Computed values

[r2SCAN+SOC] ZrPt2Cu in I4/mmm, on the lattice of TiPt2Cu: computed band gap = 0.0 eV
[r2SCAN+SOC] In3SeS in P2/m, no. 10: computed band gap = 0.0 eV